Calculated properties

Mn5Co (10-10) surface in P-62m, 11.1 Å thick by DFT (PBEsol) (remark: doubtful) => work function 3.9 eV
ZrPd2In (110) surface in P4/mmm, 9.6 Å thick by DFT (PBEsol) => work function 4.1 eV
NbCrN (110) surface in P4/nmm, 8.5 Å thick by optB88-vdW => work function 3.7 eV
Rh2PdSi2 in P4/mbm, (101) surface, 10.3 Å film by N12 => work function 4.5 eV
WAgCu, (100)-cut slab, approximately 11 Å thick, with Ni on the outermost Ag sites by hybrid DFT (HSE06) => work function 4.6 eV
PdNiZnIn (110) surface in F-43m, 4.3 Å thick by GAM => work function 4.2 eV
TaNbNi (010) surface in Fddd, 4.2 Å thick by MVS => work function 4.1 eV
LaTiSb2 (100) surface in P4/nmm, 12.7 Å thick by r²SCAN+SOC => work function 3.7 eV
ScZrRuGa in P4mm, (110) surface, 11.5 Å film by OFR2 => work function 4.1 eV
Ca3IrIn3Ge2 in P-62m, (10-10) surface, 19.0 Å film by SCAN+rVV10 => work function 3.2 eV
BaPt4Si4, (100)-cut slab, ~13 Å thick, indexed on the ordered crystal's axes by mBEEF => work function 4.4 eV
TiNi2Al5 (100) surface in I4/mmm, 9.8 Å thick by hybrid DFT (HSE06) => work function 4.5 eV